Compound, Symmetry, Method, Result
AcCuO4Sr, "Cmcm, #63", r²SCAN, Neel temperature 441 K; mean field temperature 837 K; Curie Weiss temperature -651 K
AgIr2Zn9, "P4/mmm, #123", r²SCAN, unscreened plasma energy of free electrons 5.80 eV; least unscreened plasma energy over polarisations 4.24 eV; lowest plasmon 14.60 eV; plasmonic quality −ε1/ε2 at 633 nm 0.77; sunlight absorbed by an opaque piece 30 %; daylight through a 10 nm film 30 %
GaInMg, "P-62m, #189", r²SCAN, resistivity times mean free path along worst axis 19.2 ×10⁻¹⁶ Ω m²
As8HfO18, "C2/c, #15", r²SCAN, nearest neighbours (As–O) 1.66 Å; nearest neighbours (Hf–O) 2.16 Å
Ag2Ca5Ge, "I4/mcm, #140", r²SCAN, absorption of a small sphere in water (400 to 700 nm) 33 μm²/μm³; absorption of a small sphere in water (700 to 1350 nm) 7.9 μm²/μm³
NiAu2(CN)8·8H2O, "P-1, #2", HSE06, calculated least direct gap 4.90 eV; calculated band gap with spin-orbit coupling 4.90 eV
AgBa2, "Pnma, #62", r²SCAN, field gradient Vzz (Ag) -1.91 ×10²¹ V/m²; field gradient's asymmetry (Ag) 0.78
IrLaMg3, "P21/m, #11", r²SCAN, bulk modulus 52 GPa